Simulation summary

At the r²SCAN+rVV10 level, Mn2CsAsS [P4/mmm] shows a mass density of 4.69 g/cc, an energy above the convex hull of competing phases of 12 meV atom⁻¹ and a cohesive energy Ec of 3.74 eV per atom.
At the r²SCAN+rVV10 level, LiAg2VO4 (lithium silver vanadium oxide) [P-42c] shows a ΔHf of -1.64 eV per atom.
At the r²SCAN+rVV10 level, BaCrO3 [P63/mmc] shows an electronic DOS g(EF) of 0.38 per eV per atom.
According to r²SCAN+rVV10, HgCsClF2 [P4/mmm] has a mass density of 6.03 g/cc and a cohesive energy Ec of 2.85 eV per atom.